Computed values

single Mo adatom on monolayer h-BN under 3% of biaxial tension / r²SCAN+rVV10 / distance to the nearest N atom (at its lowest site) 2.95 Å / height above the clean surface's outermost atom (at its lowest site) 2.93 Å / Bader charge (at its lowest site) 0.07 e / magnitude of its Hirshfeld spin moment (at its lowest site) 5.67 μB
single Zr atom adsorbed on the pristine β-Mo2N(001) surface / rev-vdW-DF2 / distance to the nearest N atom (at its lowest site) 2.03 Å / height above the clean surface's outermost atom (at its lowest site) 1.65 Å / Bader charge (at its lowest site) 0.84 e / magnitude of its Hirshfeld spin moment (at its lowest site) 0.00 μB
a single B adatom on bare GaN(10-10) / r²SCAN+rVV10 (remark: the adatom is metastable, as it's lower once it enters or rearranges the surface) / distance to the nearest N atom (at its lowest site) 1.33 Å / height above the clean surface's outermost atom (at its lowest site) 0.87 Å / Bader charge (at its lowest site) 0.92 e / magnitude of its Hirshfeld spin moment (at its lowest site) 0.06 μB
isolated Mg adatom on the bare AlN(10-10) surface / r²SCAN+rVV10 / distance to the nearest N atom (at the easiest hop's saddle) 2.17 Å / height above the clean surface's outermost atom (at the easiest hop's saddle) 1.61 Å / Bader charge (at the easiest hop's saddle) 0.90 e / magnitude of its Hirshfeld spin moment (at the easiest hop's saddle) 0.11 μB